Ge1 N2 O1 Pb1 (Cm, monoclinic) by PBEsol → cell volume per atom 16.5 Å³ per atom
Ge2 N2 O1(110) surface (Cmc2₁, orthorhombic), film 19.7 angstroms in thickness by r2SCAN → VBM depth below vacuum 6.89 eV
ordered Al₀.₅In₀.₅CuO₂ (P3̄m1, trigonal) by MACE-MPA-0 (machine-learned potential) → E_f -1.64 eV/atom
ordered Li₀.₅Na₀.₅AgO (C2/c, monoclinic), Pb_Li, substitution level 1/4 by r2SCAN (remark: doubtful: it includes the strain energy of another functional's geometry) → substitution energy 2.72 eV